* h-BN, under +4.5% shear between [0001] and [1-100]: r2SCAN+rVV10 mean distance to the closest neighbouring atom 1.444 angstrom, minimum first-shell distance around N 1.444 angstrom, distance from N to its farthest first-shell neighbor 1.444 angstrom
* At2Cs2KNaO (Immm, #71): HSE12s+SOC bulk modulus B 11 GPa
* Al5Cu4Rh (P4/mmm, #123): PET-OMat-S (machine-learned potential) frequency of the lowest Γ-point optical mode (negative values denote imaginary frequencies) 73.15 1/cm
* CdMg2O4Zn (Pmmm, #47): r2SCAN+rVV10 formation energy per atom -2.16 eV per atom
* Al2GaN5Sc2 (R3m, #160): HSE calculated VBM–CBM gap 1.77 eV
* AuCuMg2 (Fm-3m, #225): r2SCAN+SOC DOS near E_F (about ±0.2 eV) 0.265 states/eV per atom, avg. Fermi velocity v_F 12.18 10⁵ m/s
* PdNi3Si4 (Amm2): SevenNet-0 (machine-learned potential) (remark: without LO-TO splitting) highest phonon wavenumber at q = 0 (without LO–TO splitting) 398 1/cm
* GeRb2SeTe (P21/m, #11): GGA-PBEsol average distance from the Rb site to its first coordination shell 3.480 angstrom
* AsB2P (P3m1, #156), superlattice with a 3 + 3 repeat: r²SCAN directionally averaged lattice thermal conductivity κ_L at 300 K 312.9 W/m·K, κ_lat ⊥ c at 300 K 421.9 W/m·K, lattice thermal conductivity in the c direction at 300 K 94.95 W/m·K, mean phonon thermal conductivity κ_ph at 300 K, excluding phonon-isotope scattering 337.0 W/m·K
* Cd2Be2S3Se (Amm2), at 10 GPa: optB86b-vdW calculated VBM–CBM gap 1.66 eV
* CsKSiTe4Zn (I222, #23): N12 orientationally averaged electronic relative permittivity ε_r,∞ 6.215, n_∞ (orientational average) 2.493
* Al4As2PSb (I-42m, #121): PET-OMat-S (machine-learned potential) formation energy per atom -0.41 eV per atom